Computed values

With r2SCAN+rVV10, we obtain for AgAl<sub>3</sub> (#63) a volume of 16.3 Å³/atom.
With PET-MAD-S 1.6 (machine-learned potential), we obtain for ZrGa<sub>2</sub>Ge (#123) (remark: doubtful: it relaxed to a cell whose proportions differ from the given one's by over 8%) a volume of 17.5 Å³/atom.
Calculations on Mg2Zn2SeTe3 (P-4m2) with DFT-LDA yield a volume of 28.5 Å³/atom.
Calculations on CSi<sub>3</sub> (#160) with hybrid DFT (HSE06) yield a volume of 14.6 Å³/atom.